Task: estimate the r2SCAN+rVV10 result for CsCuThTe3 (Cmcm).
Answer: density 6.25 g/cm³, energy above competing phases -42 meV/atom and cohesive energy 4.32 eV/atom

Task: estimate the DFT (PBE) result for Sr2Pd3O8 (C2/m).
Answer: density 5.60 g/cm³ and cohesive energy 4.27 eV/atom

Task: estimate the r2SCAN+U result for Ca2FeNbO6 (P21/c).
Answer: density 4.59 g/cm³ and energy above competing phases 22 meV/atom

Task: estimate the DFT (PBE) result for WNi2Ir (I-4m2).
Answer: density 15.75 g/cm³, cohesive energy 6.52 eV/atom and states at Fermi level 0.67 per eV per atom

Task: estimate the DFT (r2SCAN) result for BeBCN3 (P21/m).
Answer: density 2.19 g/cm³, energy above competing phases -12 meV/atom and cohesive energy 6.20 eV/atom

Q: What does DFT (PBE) give for Mn2Si (P-3m1)?
A: The density is 6.81 g/cm³, the energy above competing phases is 33 meV/atom, the cohesive energy is 4.44 eV/atom and the states at Fermi level is 0.73 per eV per atom.
In the lab, Mn2Si (phase not stated) shows a density of 6.2 g/cm³ (288 K).

Q: What does DFT (r2SCAN) give for L21 TmCu2In?
A: The density is 9.85 g/cm³, the energy above competing phases is 35 meV/atom and the states at Fermi level is 0.32 per eV per atom.

Task: estimate the DFT (r2SCAN) result for RbNbF6 (R-3).
Answer: density 3.75 g/cm³ and cohesive energy 4.97 eV/atom

Q: What does r2SCAN+U give for K7Fe2F11 (Cmmm)?
A: The density is 2.82 g/cm³ and the energy above competing phases is 57 meV/atom.

Q: What does r2SCAN+rVV10 give for KNi2BiTe (I4mm)?
A: The density is 6.89 g/cm³, the energy above competing phases is 204 meV/atom, the cohesive energy is 3.40 eV/atom and the states at Fermi level is 0.68 per eV per atom.

Q: What does DFT (r2SCAN) give for Sc2Pd2Pb (P4/mbm)?
A: The density is 8.70 g/cm³, the cohesive energy is 4.62 eV/atom and the states at Fermi level is 0.54 per eV per atom.

Task: estimate the r2SCAN+U result for CoV3O6 (P1).
Answer: density 5.08 g/cm³ and energy above competing phases 31 meV/atom

Task: estimate the r2SCAN+rVV10 result for Be3HCl5 (Cc).
Answer: density 1.89 g/cm³, energy above competing phases 17 meV/atom and cohesive energy 3.71 eV/atom

Task: estimate the DFT (r2SCAN) result for θ-iron carbide.
Answer: density 7.72 g/cm³, energy above competing phases 157 meV/atom, cohesive energy 5.25 eV/atom and states at Fermi level 0.62 per eV per atom
Experimentally, Fe3C (Pnma) has a density of 7.675 g/cm³ (cementite, X-ray density, X-ray diffraction).

Task: estimate the DFT (r2SCAN) result for V3NF5 (Pmn21).
Answer: density 4.13 g/cm³ and cohesive energy 5.27 eV/atom

Q: What does DFT (r2SCAN) give for RbLi2AsS4 (I-42m)?
A: The density is 2.66 g/cm³, the energy above competing phases is 3 meV/atom and the cohesive energy is 3.31 eV/atom.